crystal, symmetry, system, theory, remark, result
Zr3Ag3In2, Pmm2, -, PET-OMat-S (machine-learned potential), doubtful: it relaxed to a cell whose proportions differ from the given one's by over 8%, lowest optical phonon frequency at Γ (imaginary shown as negative) 43.63 1/cm
c-boron nitride, -, -3% uniaxial strain parallel to [111], PBE+D4, -, lowest optical phonon frequency at Γ (imaginary shown as negative) 1051 1/cm
ScPO4 (scandium(III) phosphate), I-4, +2.4% biaxial strain parallel to (001), PBE, -, lowest optical phonon frequency at Γ (imaginary shown as negative) 47.91 1/cm
HgAlInTe2Se2, C2, -, SevenNet-l3i5 (machine-learned potential), -, lowest optical phonon frequency at Γ (imaginary shown as negative) 33.13 1/cm
Mg3CdO4 (magnesium cadmium oxide), Pm-3m, at p = 1.5 GPa, PBEsol, -, lowest optical phonon frequency at Γ (imaginary shown as negative) 138.8 1/cm; ⟨ε∞⟩ 3.933; directionally averaged long-wavelength refractive index 1.983; Δn (ne − no) 0.000
Ta-Ni compound TaNi2, I4/mmm, at p = 15 GPa, PBEsol, "doubtful: differences from other cells or methods may come from unequal k-meshes, smearings or other settings", lowest optical phonon frequency at Γ (imaginary shown as negative) 195.3 1/cm
Si8C3Ge5, Pm, -, PET-OMat-S (machine-learned potential), -, lowest optical phonon frequency at Γ (imaginary shown as negative) -561.4 1/cm
WSSe, -, "nanosheet, ε_biax = +0.75% in plane", Stillinger-Weber (force field), -, lowest optical phonon frequency at Γ (imaginary shown as negative) 201.1 1/cm